DFT results

Within HSE06+D3(BJ), TiZrSnS₆ [Cm] is found to have a volume of 20.6 A^3/atom. ordered Hf₀.₅Zr₀.₅C [P4/mmm] was studied in vdW-DF-cx, where its calculated band gap equals 0.00 eV.